Relaxed structures from a DFT study of interstitial C near the interface of amorphous Al2O3 on amorphous InGaZn4O7

They can include metastable forms and reference structures, such as a clean host or a free molecule. Learned potentials proposed many of the starting structures, and made any amorphous part.

A periodic cell (Al52CGa11In11O155Zn44), relaxed in r2SCAN:
274
Lattice="11 0 0 0 11 0 0 0 25.5228" pbc="T T T"
Zn 3.545 4.407 0.032
O 5.541 3.946 0.1
Zn 0.517 1.338 0.157
Al 10.618 4.582 0.323
Zn 2.225 6.93 0.305
O 8.495 7.652 0.321
Zn 5.007 8.604 0.311
Ga 6.634 0.525 0.465
In 7.305 5.722 0.492
Zn 10.501 7.896 0.497
O 6.998 9.751 0.522
O 3.147 8.842 0.717
Zn 8.592 2.359 1.382
O 2.971 5.617 1.417
O 5.938 7.212 1.384
O 3.943 1.853 1.645
O 10.392 1.54 1.778
O 6.872 1.444 2.041
O 7.712 4.184 2.034
O 10.792 4.47 2.128
O 0.805 7.57 2.103
In 7.644 8.547 2.111
In 5.654 3.194 2.221
Zn 4.402 6.559 2.449
Zn 2.269 8.902 2.507
Zn 1.339 5.669 2.589
Zn 10.637 10.846 2.684
O 9.553 9.208 2.9
Ga 3.062 0.962 3.019
O 1.655 10.695 2.969
Zn 0.349 2.698 3.147
O 4.769 4.831 3.266
O 3.618 7.979 3.54
O 7.042 9.886 3.576
In 9.008 4.525 3.688
Zn 10.657 7.775 3.706
O 4.445 0.062 3.827
O 2.183 2.414 3.802
Zn 6.451 0.769 3.901
O 7.453 7.173 3.861
Zn 5.12 9.142 4.239
O 5.808 2.597 4.357
O 1.946 5.505 4.469
C 6.413 7.56 4.547
Ga 8.703 10.017 4.618
O 10.316 0.121 4.69
Zn 5.947 5.248 4.69
O 10.297 3.215 4.784
In 3.336 3.874 4.763
O 9.979 6.179 4.752
O 0.973 8.434 5.016
Zn 1.115 10.403 5.004
Zn 2.652 7.331 5.118
O 7.707 4.887 5.385
O 7.807 0.434 5.488
Zn 4.302 0.448 5.745
O 9.052 8.574 5.744
In 0.404 4.805 5.793
O 6.537 7.266 5.813
Ga 8.432 6.7 5.878
Zn 9.509 1.553 5.951
O 4.73 4.621 6.085
O 5.199 9.725 6.122
O 2.437 0.167 6.183
In 6.529 3.114 6.307
O 1.949 3.563 6.655
In 10.827 8.081 6.793
O 3.313 7.76 6.88
Zn 6.712 10.787 6.947
O 5.397 1.409 7.033
Zn 1.597 1.636 7.025
O 8.266 2.403 7.273
O 0.636 6.2 7.41
Zn 5.298 8.288 7.402
Zn 2.767 9.602 7.475
O 10.784 1.483 7.595
O 8.893 6.878 7.727
O 0.847 9.452 7.828
Zn 4.742 5.146 7.947
O 6.275 4.02 8.268
Zn 2.396 6.788 8.259
Ga 2.056 3.816 8.531
O 5.645 6.774 8.541
O 6.774 9.587 8.464
Zn 4.294 1.174 8.61
Zn 9.788 2.89 8.563
Zn 0.069 10.936 8.743
O 2.617 2.097 8.923
Zn 7.095 2.375 8.908
Zn 7.329 5.616 8.89
Zn 10.3 5.724 8.932
O 3.915 10.27 8.917
O 3.188 5.112 9.129
In 8.408 8.504 9.166
O 0.461 4.013 9.405
O 8.835 4.487 9.37
O 9.532 10.164 9.747
O 2.469 7.679 9.918
O 5.745 1.397 9.954
O 8.674 2.058 10.14
Zn 5.741 10.236 10.129
O 10.477 7.152 10.244
O 1.205 0.002 10.344
O 7.569 7.077 10.426
Zn 5.554 7.281 10.405
In 2.878 9.611 10.693
Ga 8.595 0.389 10.888
In 2.2 1.72 11.029
Ga 8.481 3.701 11.138
Ga 1.115 7.264 11.059
Zn 3.496 5.138 11.2
O 6.649 3.909 11.344
O 4.803 8.845 11.261
Ga 5.451 2.484 11.401
Zn 0.452 4.404 11.371
O 7.196 10.395 11.404
Zn 10.817 9.996 11.45
O 3.757 3.215 11.567
Zn 9.024 6.944 11.732
O 3.571 0.322 11.79
O 9.66 4.962 11.856
O 4.969 6.143 11.947
O 1.73 5.771 12.06
O 1.224 8.809 12.052
O 0.743 2.673 12.177
O 9.792 0.407 12.271
O 9.425 8.634 12.656
Zn 6.497 5.31 12.765
O 8.478 2.663 12.899
Zn 4.75 7.841 12.982
Zn 7.775 9.567 13.041
O 5.671 1.628 13.132
Ga 10.204 2 13.158
Al 4.163 0.534 13.408
O 8.018 6.229 13.61
Zn 0.035 8.576 13.696
Zn 9.688 5.295 13.805
O 3.025 7.531 13.877
Zn 4.308 3.281 13.992
Al 2.02 6.073 14.014
Ga 7.125 2.437 14.113
O 6.349 8.312 14.103
Zn 1.589 2.692 14.153
O 2.722 4.429 14.232
O 0.239 6.667 14.24
O 3.21 1.663 14.258
O 6.184 4.079 14.319
O 4.24 9.982 14.319
O 10.532 3.733 14.395
O 0.223 1.268 14.451
O 7.216 10.627 14.605
O 1.25 9.63 14.831
Al 2.87 8.927 14.927
Al 7.576 7.305 14.964
Al 5.794 9.751 15.24
Al 0.372 10.994 15.559
O 7.798 1.887 15.758
O 9.037 7.821 15.842
O 9.716 10.418 15.947
Al 8.133 0.181 15.966
Al 5.89 4.768 16.036
O 4.353 5.693 15.993
O 1.847 6.02 16.002
O 4.579 3.241 16.126
Al 10.752 3.764 16.112
Al 2.978 4.418 16.132
Al 0.204 6.701 16.064
O 6.839 6.358 16.233
O 1.49 3.253 16.259
O 5.314 0.156 16.535
O 10.102 5.415 16.586
O 3.191 8.428 16.578
O 6.352 8.892 16.689
O 7.38 4.141 16.966
Al 9.726 8.962 16.959
O 0.896 0.511 17.077
Al 4.818 1.778 17.075
O 0.329 8.197 17.056
O 9.842 2.844 17.236
Al 3.477 6.494 17.368
Al 1.597 1.988 17.523
Al 7.942 2.524 17.518
Al 8.511 5.386 17.502
O 7.723 0.013 17.711
Al 6.399 7.458 17.785
Al 1.921 8.665 17.806
O 3.269 1.527 17.918
O 3.068 4.719 17.916
Al 6.063 10.245 17.956
O 6.141 2.322 18.186
O 4.99 6.573 18.415
O 7.752 6.598 18.566
O 2.389 7.196 18.598
O 9.459 9.424 18.657
O 2.208 10.03 18.84
O 1.072 2.928 18.921
O 8.757 1.897 19.093
Al 10.169 3.069 19.085
O 9.142 4.57 19.062
O 5.973 8.825 19.064
Al 8.917 0.133 19.226
Al 3.307 0.348 19.241
O 5.064 0.122 19.311
Al 2.479 4.178 19.456
Al 5.704 3.086 19.696
O 6.414 4.681 20.031
O 1.1 5.287 20.035
Al 5.157 5.926 20.047
O 3.899 3.084 20.071
Al 8.16 5.612 20.122
O 0.701 8.407 20.145
Al 9.976 8.496 20.052
O 10.656 0.24 20.253
Al 1.985 6.954 20.3
O 9.326 6.977 20.448
Al 1.163 10.136 20.41
Al 5.003 8.646 20.532
O 7.736 10.795 20.546
O 3.536 5.572 20.607
Al 6.084 0.332 20.837
O 2.423 0.419 20.789
O 10.49 3.023 20.93
O 3.276 8.334 20.945
O 5.86 2.052 21.126
O 5.824 7.161 21.156
Al 0.536 4.357 21.392
O 9.479 9.165 21.638
O 5.276 9.973 21.642
Al 10.72 1.421 21.653
Al 4.196 2.604 21.804
O 2.147 3.757 22.021
O 8.34 5.529 21.987
O 1.788 6.631 22.107
Al 8.998 7.274 22.169
Al 8.375 10.463 22.223
O 0.916 10.058 22.371
O 9.22 1.094 22.515
Al 3.24 5.333 22.471
Al 2.314 0.313 22.585
O 4.653 4.063 22.748
Al 2.927 8.066 22.71
O 3.925 1.141 22.772
O 1.036 1.618 22.922
O 10.758 4.809 22.934
O 6.815 0.308 22.979
Al 5.923 7.228 23.023
O 7.617 7.883 23.038
O 4.163 6.831 23.124
O 7.52 3.36 23.319
Al 8.935 4.557 23.292
O 10.389 7.475 23.27
Al 10.58 9.284 23.376
Al 5.044 10.553 23.363
Al 7.878 1.65 23.512
O 3.235 9.826 23.454
Al 0.774 6.348 23.634
Al 1.616 3.274 23.757
Al 5.993 4.175 23.881
O 8.928 9.903 23.903
O 2.247 5.1 24.065
O 6.451 5.847 24.075
O 5.728 8.85 24.066
O 1.885 7.861 24.185
Al 7.677 8.841 24.57
O 3.01 2.76 24.738
Al 2.07 9.562 24.958
O 5.028 0.403 25.055
O 0.365 3.177 25.083
O 9.011 4.73 25.073
O 0.251 9.512 25.098
O 8.011 1.503 25.234
O 2.138 0.326 25.405
O 0.299 6.144 25.411
Al 3.59 1.341 25.508

A periodic cell (Al52CGa11In11O155Zn44, charge +3, net moment 1 μB), relaxed in r2SCAN:
274
Lattice="11 0 0 0 11 0 0 0 25.5228" pbc="T T T"
O 2.208 0.287 0.025
Al 3.584 1.39 0.061
O 5.4 3.489 0.077
Zn 3.524 4.255 0.095
Zn 0.592 1.285 0.247
O 8.658 8.063 0.287
Zn 4.997 9.365 0.302
Al 10.639 4.513 0.364
Ga 6.611 0.746 0.525
Zn 10.817 7.948 0.644
O 6.919 9.897 0.604
O 3.285 8.776 0.723
O 3.07 5.722 1.244
Zn 8.795 2.057 1.623
O 3.932 1.85 1.728
O 6.255 6.89 1.769
O 10.591 1.471 1.932
O 7.147 4.815 2.048
O 6.933 1.576 2.14
O 10.887 4.447 2.144
In 7.873 8.728 2.124
C 7.177 6.077 2.193
In 5.524 3.242 2.316
O 0.855 7.628 2.273
Zn 1.402 5.755 2.439
Zn 4.306 6.498 2.503
Zn 2.429 8.839 2.603
O 8.235 6.598 2.717
Zn 10.917 10.835 2.945
O 9.659 9.344 2.999
O 1.819 10.612 2.993
Ga 3.115 0.917 3.135
Zn 0.443 2.764 3.236
O 4.722 4.88 3.419
O 3.862 7.957 3.645
O 7.033 9.707 3.665
O 4.536 0.016 3.848
In 9.014 4.51 3.763
Zn 10.636 7.77 3.837
O 2.244 2.4 3.871
Zn 6.409 0.748 3.952
O 5.632 2.57 4.379
O 1.976 5.509 4.384
Zn 5.364 8.981 4.477
Ga 8.736 10.054 4.683
In 3.364 3.862 4.832
O 10.369 0.138 4.867
O 10.392 3.264 4.859
Zn 5.725 5.726 4.931
O 9.937 6.169 4.864
Zn 2.665 7.316 5.137
O 0.985 8.352 5.108
O 7.579 4.974 5.277
O 7.767 0.457 5.43
O 6.437 7.383 5.516
Zn 1.003 10.284 5.523
Zn 4.358 0.479 5.75
O 9.087 8.543 5.65
In 0.453 4.896 5.766
Ga 8.206 6.827 5.876
Zn 9.543 1.605 5.99
O 2.521 0.247 6.24
In 6.506 3.229 6.245
O 4.686 4.645 6.176
O 5.186 9.758 6.228
O 1.932 3.631 6.667
O 3.368 7.75 6.868
In 10.744 7.987 6.887
O 5.45 1.462 7.044
Zn 6.722 10.832 6.99
Zn 1.633 1.687 7.069
O 8.267 2.47 7.193
Zn 5.483 8.167 7.283
O 0.646 6.164 7.456
O 0.819 9.594 7.535
Zn 2.911 9.592 7.493
O 10.811 1.533 7.619
O 8.867 6.963 7.699
Zn 4.738 5.096 8.066
Zn 2.455 6.797 8.244
O 6.3 4.022 8.258
O 6.829 9.574 8.441
O 5.665 6.748 8.548
Zn 4.311 1.221 8.608
Zn 9.779 2.892 8.58
Ga 2.032 3.866 8.552
Zn 0.107 10.943 8.726
Zn 7.085 2.357 8.846
O 2.636 2.156 8.911
Zn 7.328 5.617 8.923
Zn 10.286 5.714 8.985
O 3.922 10.335 8.963
O 3.16 5.153 9.177
In 8.409 8.53 9.3
O 0.442 4.025 9.422
O 8.83 4.484 9.351
O 9.585 10.189 9.72
O 2.329 7.811 9.813
O 5.766 1.392 9.955
O 8.643 2.057 10.112
Zn 5.726 10.221 10.085
O 10.421 7.21 10.205
O 1.221 0.02 10.317
Zn 5.546 7.282 10.41
O 7.551 7.043 10.453
In 2.882 9.635 10.729
Ga 8.594 0.385 10.855
In 2.209 1.734 11.017
Ga 1.07 7.309 11.026
Ga 8.461 3.695 11.133
O 6.635 3.919 11.333
Zn 3.476 5.123 11.263
O 4.786 8.836 11.258
O 7.253 10.268 11.298
Ga 5.457 2.477 11.4
Zn 0.445 4.408 11.395
Zn 10.84 10.056 11.467
O 3.759 3.207 11.562
O 3.553 0.339 11.82
O 9.644 4.969 11.832
Zn 8.998 6.934 11.772
O 4.953 6.144 11.945
O 1.703 5.812 12.019
O 1.209 8.828 12.051
O 0.747 2.674 12.166
O 9.761 0.424 12.261
O 9.405 8.633 12.647
Zn 6.477 5.307 12.762
O 8.467 2.675 12.892
Zn 4.728 7.832 12.988
Zn 7.755 9.563 13.03
O 5.678 1.616 13.127
Ga 10.198 2.011 13.155
Al 4.157 0.539 13.434
O 7.999 6.211 13.618
Zn 0.01 8.574 13.685
Zn 9.667 5.28 13.792
O 3.002 7.531 13.87
Zn 4.31 3.286 14.003
Al 1.986 6.085 13.995
Ga 7.116 2.443 14.11
Zn 1.598 2.687 14.138
O 6.321 8.277 14.123
O 2.731 4.453 14.204
O 0.203 6.661 14.212
O 3.227 1.678 14.301
O 6.172 4.082 14.326
O 4.215 9.972 14.322
O 0.238 1.254 14.419
O 10.527 3.721 14.364
O 7.193 10.586 14.605
O 1.22 9.6 14.843
Al 2.848 8.914 14.933
Al 7.565 7.288 14.969
Al 5.762 9.719 15.235
Al 0.354 10.985 15.535
O 7.763 1.871 15.762
O 9.02 7.836 15.827
Al 8.102 0.166 15.957
O 4.372 5.736 16.019
O 1.809 6.014 15.97
Al 0.165 6.694 16.036
O 9.698 10.431 15.955
Al 10.732 3.777 16.081
Al 2.961 4.468 16.104
Al 5.872 4.751 16.05
O 1.478 3.276 16.236
O 4.572 3.267 16.155
O 6.91 6.33 16.298
O 5.292 0.16 16.524
O 10.05 5.414 16.557
O 3.173 8.413 16.591
O 6.249 8.848 16.712
Al 9.719 8.962 16.942
O 7.333 4.114 16.991
O 0.895 0.49 17.054
Al 4.802 1.782 17.083
O 0.301 8.163 17.069
O 9.839 2.833 17.195
Al 3.514 6.519 17.41
Al 1.573 1.98 17.452
Al 7.933 2.519 17.509
Al 8.436 5.417 17.454
O 7.679 10.959 17.702
Al 6.406 7.457 17.843
Al 1.888 8.635 17.797
O 3.234 1.554 17.928
O 3.057 4.753 17.893
Al 6.007 10.211 17.927
O 6.117 2.304 18.242
O 5.007 6.573 18.502
O 7.771 6.614 18.631
O 2.408 7.208 18.639
O 9.434 9.38 18.654
O 2.113 10.006 18.844
O 1.044 2.897 18.883
O 8.786 1.85 19.047
Al 10.151 3.053 19.028
O 9.102 4.522 19.022
O 5.998 8.833 19.129
O 4.963 0.079 19.245
Al 8.872 0.088 19.179
Al 3.209 0.325 19.204
Al 2.417 4.098 19.336
Al 5.662 3.139 19.712
O 1.185 5.247 20.046
Al 9.919 8.375 20.011
O 3.856 3.184 20.081
O 6.421 4.71 20.115
Al 8.182 5.55 20.121
Al 5.185 5.98 20.158
O 0.65 8.356 20.194
O 10.598 0.172 20.329
Al 2.015 6.933 20.334
Al 1.111 10.08 20.418
O 9.435 6.8 20.506
O 7.68 10.909 20.524
Al 4.997 8.7 20.585
Al 6.006 0.39 20.67
O 2.377 0.389 20.797
O 3.585 5.706 20.768
O 10.486 3.042 20.911
O 3.262 8.394 20.998
O 5.76 2.059 21.128
O 5.807 7.24 21.33
Al 0.596 4.327 21.38
O 9.18 9.026 21.52
Al 10.696 1.432 21.622
O 5.281 10.085 21.628
Al 4.102 2.675 21.828
O 2.184 3.716 22.085
O 8.329 5.493 22.104
Al 8.4 10.537 22.122
O 1.748 6.649 22.168
Al 8.985 7.267 22.171
O 0.929 9.942 22.409
O 9.194 1.175 22.501
Al 3.211 5.344 22.526
Al 2.291 0.304 22.585
Al 2.775 8.172 22.707
O 3.889 1.178 22.809
O 4.631 4.093 22.831
O 0.992 1.575 22.91
O 10.827 4.694 22.951
O 6.854 0.267 23.162
Al 9.031 4.304 23.153
Al 5.833 7.264 23.164
O 4.047 6.946 23.349
O 10.361 7.482 23.302
Al 5.035 10.684 23.302
O 7.49 3.293 23.363
O 7.675 7.675 23.368
Al 10.641 9.265 23.512
O 3.232 9.861 23.51
Al 7.917 1.607 23.621
Al 0.75 6.356 23.732
Al 1.508 3.242 23.762
O 8.993 9.964 23.791
Al 5.96 4.082 24.011
O 2.213 5.129 24.126
O 5.784 8.943 24.064
O 6.21 5.817 24.269
O 1.804 7.907 24.257
Al 7.644 9.134 24.543
O 2.853 2.71 24.781
O 9.055 4.557 24.985
In 8.061 6.3 25.014
O 5.004 0.39 25.136
O 0.29 3.084 25.107
Al 2.1 9.566 25.059
Zn 3.138 6.87 25.229
O 0.275 9.603 25.191
O 8.139 1.482 25.351
O 0.123 6.133 25.448

A periodic cell (Al52CGa11In11O155Zn44, charge +4), relaxed in r2SCAN:
274
Lattice="11 0 0 0 11 0 0 0 25.5228" pbc="T T T"
O 2.209 0.253 0.065
Al 3.573 1.363 0.053
O 5.438 3.55 0.091
Zn 3.536 4.247 0.089
Zn 0.624 1.291 0.186
O 8.658 8.038 0.286
Zn 4.957 9.338 0.26
Al 10.562 4.527 0.379
Ga 6.558 0.702 0.526
Zn 10.801 7.949 0.576
O 6.88 9.852 0.61
O 3.261 8.749 0.708
O 3.028 5.698 1.246
Zn 8.867 1.75 1.449
O 6.509 6.402 1.453
O 4.043 1.811 1.702
O 10.629 1.481 1.929
O 7.035 1.53 2.122
In 7.919 8.722 2.109
O 10.71 4.465 2.189
C 7.378 5.876 2.23
O 0.837 7.661 2.244
In 5.633 3.235 2.279
O 7.533 4.594 2.353
Zn 1.326 5.78 2.396
Zn 4.166 6.447 2.569
Zn 2.432 8.853 2.573
O 8.208 6.626 2.866
O 9.675 9.4 2.982
O 1.867 10.636 2.981
Zn 10.98 10.846 2.967
Ga 3.165 0.932 3.11
Zn 0.462 2.786 3.233
O 4.862 4.899 3.373
O 3.893 7.983 3.616
O 7.045 9.678 3.642
O 2.29 2.449 3.787
Zn 10.678 7.842 3.84
O 4.569 0.053 3.871
In 9.141 4.706 3.914
Zn 6.432 0.755 3.962
O 5.736 2.61 4.346
O 2.058 5.517 4.322
Zn 5.385 8.997 4.497
Ga 8.745 10.064 4.665
O 10.393 3.293 4.824
In 3.438 3.866 4.784
O 10.377 0.162 4.863
Zn 5.788 5.75 4.928
O 10.142 6.234 4.925
Zn 2.697 7.363 5.137
O 1.034 8.404 5.1
O 7.774 0.448 5.425
O 7.664 5.083 5.373
O 6.394 7.427 5.56
O 9.111 8.53 5.592
Zn 0.998 10.316 5.562
Zn 4.353 0.484 5.774
In 0.576 4.91 5.781
Zn 9.553 1.593 6.015
Ga 8.139 6.929 5.998
O 4.732 4.656 6.143
O 5.195 9.783 6.235
O 2.521 0.269 6.251
In 6.533 3.247 6.261
O 1.999 3.632 6.66
O 3.373 7.77 6.878
In 10.764 7.969 6.873
O 5.459 1.487 7.035
Zn 6.727 10.851 7.005
Zn 1.661 1.697 7.122
O 8.282 2.48 7.187
Zn 5.458 8.22 7.342
O 0.681 6.167 7.482
O 0.804 9.602 7.53
Zn 2.881 9.603 7.523
O 10.825 1.55 7.619
O 8.896 7.051 7.737
Zn 4.753 5.116 8.046
O 6.306 4.032 8.261
Zn 2.474 6.812 8.265
O 6.83 9.58 8.44
Zn 4.332 1.231 8.619
Zn 9.803 2.91 8.595
Ga 2.057 3.882 8.567
O 5.672 6.76 8.558
Zn 0.116 10.954 8.736
O 2.655 2.169 8.917
Zn 7.102 2.379 8.864
Zn 7.316 5.614 8.993
Zn 10.3 5.732 9.014
O 3.927 10.345 8.961
O 3.189 5.168 9.174
O 8.843 4.497 9.348
O 0.46 4.032 9.422
In 8.402 8.573 9.38
O 9.605 10.219 9.725
O 2.325 7.837 9.817
O 5.787 1.395 9.961
O 8.656 2.07 10.112
Zn 5.726 10.235 10.099
O 10.425 7.224 10.228
O 1.232 0.037 10.321
Zn 5.544 7.289 10.426
O 7.55 7.04 10.476
In 2.888 9.649 10.743
Ga 8.607 0.4 10.862
In 2.215 1.747 11.035
Ga 1.075 7.327 11.041
Ga 8.47 3.699 11.149
O 6.64 3.937 11.312
Zn 3.479 5.135 11.28
O 4.792 8.849 11.264
O 7.301 10.215 11.255
Ga 5.463 2.491 11.402
Zn 0.457 4.415 11.409
Zn 10.854 10.08 11.492
O 3.764 3.219 11.553
O 3.575 0.354 11.807
O 9.654 4.971 11.837
Zn 9.005 6.933 11.797
O 1.709 5.824 12.018
O 4.955 6.153 11.954
O 1.221 8.848 12.063
O 0.744 2.678 12.174
O 9.757 0.435 12.276
O 9.418 8.642 12.649
Zn 6.479 5.311 12.765
O 8.456 2.674 12.884
Zn 4.728 7.839 12.999
Zn 7.764 9.564 13.031
O 5.686 1.616 13.114
Ga 10.192 2.024 13.175
Al 4.168 0.542 13.428
O 8.003 6.214 13.617
Zn 0.013 8.573 13.698
Zn 9.668 5.28 13.804
O 3.001 7.534 13.874
Zn 4.303 3.294 14.006
Al 1.987 6.089 14.012
Ga 7.111 2.446 14.112
O 6.33 8.284 14.112
Zn 1.595 2.677 14.152
O 2.712 4.448 14.207
O 0.201 6.655 14.216
O 3.23 1.679 14.286
O 6.164 4.083 14.32
O 4.216 9.97 14.311
O 0.237 1.246 14.424
O 10.497 3.705 14.374
O 7.189 10.6 14.588
Al 2.848 8.919 14.935
O 1.219 9.601 14.851
Al 7.563 7.289 14.97
Al 5.765 9.724 15.224
Al 0.343 10.978 15.544
O 7.758 1.875 15.757
O 9.024 7.818 15.832
Al 8.097 0.169 15.95
Al 5.861 4.752 16.048
O 4.355 5.727 16.01
O 1.805 6.021 15.98
Al 0.152 6.694 16.044
O 9.685 10.42 15.951
O 4.559 3.263 16.147
Al 10.71 3.764 16.09
Al 2.95 4.456 16.107
O 1.459 3.269 16.237
O 6.891 6.329 16.286
O 5.284 0.16 16.51
O 10.043 5.404 16.56
O 3.171 8.414 16.592
O 6.27 8.855 16.696
Al 9.706 8.957 16.949
O 7.321 4.113 16.992
O 0.868 0.482 17.07
Al 4.786 1.778 17.074
O 0.292 8.167 17.073
O 9.817 2.822 17.209
Al 3.486 6.515 17.392
Al 1.549 1.974 17.457
Al 7.91 2.511 17.514
Al 8.426 5.412 17.456
O 7.671 10.976 17.696
Al 6.385 7.455 17.826
Al 1.881 8.636 17.795
O 3.216 1.552 17.915
O 3.043 4.744 17.892
Al 5.999 10.215 17.914
O 6.097 2.304 18.235
O 4.982 6.572 18.483
O 7.74 6.605 18.622
O 2.388 7.2 18.63
O 9.412 9.381 18.662
O 2.119 10.003 18.846
O 1.022 2.893 18.887
Al 10.128 3.055 19.037
O 9.095 4.533 19.031
O 8.755 1.857 19.071
O 5.961 8.833 19.103
O 4.956 0.087 19.233
Al 8.859 0.093 19.173
Al 3.203 0.334 19.199
Al 2.391 4.094 19.332
Al 5.637 3.129 19.708
O 1.156 5.241 20.047
Al 9.91 8.395 20.026
O 3.826 3.168 20.075
O 6.393 4.702 20.116
Al 8.152 5.555 20.117
Al 5.156 5.971 20.131
O 0.637 8.352 20.182
O 10.594 0.173 20.321
Al 1.986 6.926 20.322
Al 1.109 10.078 20.404
O 9.368 6.841 20.509
Al 4.947 8.694 20.546
O 7.665 10.858 20.514
Al 5.995 0.372 20.668
O 2.363 0.405 20.793
O 3.561 5.691 20.758
O 10.468 3.039 20.921
O 3.22 8.381 20.985
O 5.733 2.043 21.123
O 5.775 7.243 21.291
Al 0.571 4.327 21.387
Al 10.678 1.428 21.617
O 9.263 9.046 21.593
O 5.226 10.07 21.6
Al 4.064 2.649 21.811
O 2.15 3.701 22.091
O 8.326 5.482 22.093
Al 8.374 10.527 22.12
O 1.713 6.628 22.166
Al 8.973 7.242 22.196
O 0.929 9.924 22.388
O 9.168 1.16 22.479
Al 3.187 5.333 22.511
Al 2.262 0.296 22.578
Al 2.728 8.167 22.692
O 3.853 1.173 22.827
O 4.582 4.051 22.828
O 0.958 1.56 22.946
O 10.816 4.674 22.983
O 6.803 0.272 23.09
Al 5.793 7.273 23.107
Al 9.009 4.33 23.18
O 4.009 6.955 23.324
O 10.342 7.456 23.332
Al 5.001 10.671 23.271
O 7.476 3.3 23.359
O 7.647 7.663 23.367
Al 10.582 9.262 23.44
Al 7.861 1.604 23.55
O 3.203 9.851 23.509
Al 0.738 6.341 23.746
Al 1.475 3.26 23.777
O 8.942 9.976 23.809
Al 5.931 4.071 23.964
O 5.763 8.943 24.039
O 2.216 5.114 24.128
O 6.133 5.803 24.149
O 1.781 7.886 24.26
Al 7.622 9.107 24.537
O 2.797 2.697 24.839
O 8.995 4.619 25.006
Al 2.068 9.548 25.038
O 4.987 0.37 25.109
O 0.238 3.097 25.139
In 7.868 6.293 25.077
O 0.245 9.616 25.133
Zn 3.125 6.846 25.209
O 8.063 1.421 25.275
O 0.169 6.105 25.493
